Simulation summary

Q: What does PET-MAD-S 1.6 (machine-learned potential) give for MgO2Zn (Pmmn, #59) (+1% biaxial strain in the (100) plane)?
A: The strain energy Es is 2.122 meV atom⁻¹ and the ⟨σ∥⟩ (tension positive) is 3.484 GPa.

Q: What does r2SCAN meta-GGA give for BeMg3O4 (I-42m)?
A: The mass density is 2.907 g/cm3, the ⟨dNN⟩ is 1.797 Å, the unit cell dimension a is 4.406 Å, the c-axis length is 8.588 Å and the average distance from the Mg site to its 4 nearest neighbors is 1.967 Å.